Computed values

Ag2SnSe3 (space group Cmc21), (010) surface, 11.0 Å film / HSEsol / CBM depth below vacuum 4.63 eV
Bi2 F8 Ni1, neutral fluorine vacancy (next to 1 Ni) in a sheet, supercell size: 33 atoms / hybrid DFT (HSE06) (remark: doubtful) / CBM depth below vacuum 3.80 eV
BaMgSnAs2 (space group Cmc21), (100) surface, 9.1 Å film / hybrid DFT (HSE06) / CBM depth below vacuum 2.49 eV
Cd2 Hg1 Se1 Te2 (space group Cmc21), (010) slab, 7.8 Å thick film / DFT (r2SCAN) / CBM depth below vacuum 4.07 eV